First-principles data

| Crystal | Symmetry | Theory | Result |
|---|---|---|---|
| MoNF₃ | P-1 | r²SCAN+rVV10 | Mo 4d orbital occupancy per atom 3.4; occupied Mo 4d band center relative to the valence band maximum -3.83 eV; N 2p orbital occupancy per atom 3.6; occupied N 2p band center relative to the valence band maximum -1.83 eV; F 2p orbital occupancy per atom 5.4; occupied F 2p band center relative to the valence band maximum -3.41 eV |
| Ta4CuGe | P4/mcc | DFT-r2SCAN | Ta 5d orbital occupancy per atom 4.1; occupied Ta 5d band centre relative to E_F -2.21 eV; Cu 3d orbital occupancy per atom 9.5; occupied Cu 3d band centre relative to E_F -4.01 eV; Ge 4s orbital occupancy per atom 1.2; occupied Ge 4s band centre relative to E_F -10.00 eV |